Q: What does DFT (LDA) give for Zn6SiGeO2 [Imm2]?
A: The theoretical band gap is 0.00 eV.

Q: What does DFT (PBE) give for a sheet of CrCl3?
A: The theoretical band gap is 1.90 eV.

Task: estimate the DFT (r2SCAN) result for Li4NH [I4_1/a].
Answer: theoretical band gap 2.47 eV

In experiments on ZrSe2 (P-3m1), the band gap is 1.2 eV.
Q: What does MS2 give for CdI2-type ZrSe2?
A: The theoretical band gap is 0.40 eV.

Q: What does TPSS give for WRu3O8 [Pmmm] (+0.5% equibiaxial strain in (001))?
A: The theoretical band gap is 0.00 eV.

Task: estimate the DFT (PBEsol) result for MgZnSe2 [R-3m] (+1% uniaxial strain along [0001]) (remark: doubtful: the gap is so narrow that the bands may be inverted).
Answer: hole mass (harmonic mean over directions) 0.580 m_e

Q: What does PET-OMat-S (machine-learned potential) give for Ti2Co3Al3 [P-4m2] (-0.75% equibiaxial strain in (001))?
A: The volume is 13.3 Å³/atom.

As measured, Bi2O3 (β, tetragonal, P-421c) has a band gap of 2.58 eV.
Task: estimate the HSE06@PBE result for Bi2O3 [P-3m1].
Answer: theoretical smallest direct gap 2.456 eV

Q: What does DFT (r2SCAN) give for SnGeSe4 [Cmmm]?
A: The density is 5.444 g/cm³, the mean distance to the nearest neighbour is 2.593 Å, the lattice constant a is 8.931 Å, the lattice constant b is 8.965 Å, the lattice constant c is 3.865 Å and the mean distance from the Se site to its 3 nearest neighbours is 2.644 Å.

Q: What does rigid-ion Morse (force field) give for ZrTi3O8 [Cmmm]?
A: The lowest optical phonon at the zone centre (negative if imaginary) is 200.5 cm⁻¹.

When Hf3N4 (I-43d) is measured, the band gap is 1.8 eV (cubic Th3P4 type, nearly direct; spectroscopy combined with theory, soft X-ray spectroscopy).
Task: estimate the HSE06@PBE result for cubic Hf3N4 [I-43d].
Answer: theoretical smallest direct gap 2.096 eV

Task: estimate the DFT (PBEsol) result for Al4SbP3 [P-43m].
Answer: lowest optical phonon at the zone centre (negative if imaginary) 96.05 cm⁻¹

Task: estimate the revTPSS result for TaMoCo2 [Cmmm] (+2.4% shear strain between [001] and [100]) (remark: doubtful: the k-mesh, or the interpolation on it, may be too coarse).
Answer: density of states within about 0.2 eV of the Fermi level 0.906 states/eV per atom and mean Fermi velocity 4.052 10⁵ m/s

Task: estimate the DFT (r2SCAN) result for PdNi7Ge4Si4 [Pm] (-0.8% uniaxial strain along [001]).
Answer: volume 12.9 Å³/atom

Q: What does MACE-MPA-0 (machine-learned potential) give for IrO2 [P4_2/mnm] (-0.75% equibiaxial strain in (001))?
A: The lowest optical phonon at the zone centre (negative if imaginary) is 130.5 cm⁻¹.

Measurements on SnO (P4/nmm) at ambient pressure find a smallest direct gap of 2.27 eV.
Q: What does DFT (LDA) give for SnO [Cmc2_1] (pressurized to 0.5 GPa)?
A: The theoretical smallest direct gap is 1.427 eV.

Task: estimate the optB88-vdW result for WMoSe4 [P-6m2] (+2.25% equibiaxial strain in (0001)) (remark: without LO-TO splitting).
Answer: top optical phonon 329 cm-1

Q: What does rVV10 give for W2Mo2SeTe7 [Pm] ([010], [001] shear strain component = +4.5%)?
A: The density of states within about 0.4 eV of the Fermi level is 0.320 states/eV per atom, the energy relative to the unstrained cell is 3.279 meV/atom and the shear stress is 0.835 GPa.

Measurements on unstrained C (diamond, Fd-3m) find a hole mass of 1.1 m_e (300 K).
Q: What does DFT (PBE) give for lonsdaleite (C) [P63/mmc] (-1% biaxial strain in the (0001) plane)?
A: The hole mass (harmonic mean over directions) is 0.458 m_e, the energy relative to the unstrained cell is 5.102 meV/atom and the mean in-plane stress, positive in tension is -13.43 GPa.

Task: estimate the DFT (PBEsol) result for perovskite-type LaRh3B (uniaxial strain ∥ [001]: +0.75%).
Answer: density of states within about 0.2 eV of the Fermi level 0.719 states/eV per atom, energy relative to the unstrained cell 0.688 meV/atom and uniaxial stress, positive in tension 1.923 GPa

Q: What does DFT (PBEsol) give for NaCrO2 [C2/m]?
A: The theoretical band gap is 1.69 eV.

Q: What does PW91 give for RbNb2O6 [Fd-3m] (using the RbW2O6 cell parameters)?
A: The density of states within about 0.4 eV of the Fermi level is 0.542 states/eV per atom.

When unstrained NaBr (Fm-3m) is measured, the electronic permittivity is 2.6 (table mostly at 300 K). When unstrained NaBr (NaCl type, Fm-3m) is measured, the refractive index is 1.641 (at 589 nm, 291 K).
Q: What does AM05 give for rock-salt NaBr [Fm-3m] (-2.4% equibiaxial strain in (001))?
A: The lowest optical phonon at the zone centre (negative if imaginary) is 107.8 cm⁻¹, the mean electronic relative permittivity is 2.880, the long-wavelength refractive index (mean over directions) is 1.697 and the birefringence (extraordinary less ordinary index) is 0.003.

Q: What does r2SCAN+rVV10 give for ScTaO4 [I-4m2] (remark: doubtful: it includes the strain energy of another functional's geometry)?
A: The energy of formation is -3.51 eV/atom.